Computed values

Compound & Space group & System & Method & Near-Fermi-level density of states (DOS, window half-width ≈ 0.2 eV) [states/eV per atom] \\
\hline
ScNi₂Si₂(100) & I4/mmm, no. 139 & 5.7 Å film & GGA-PBE & 0.740 \\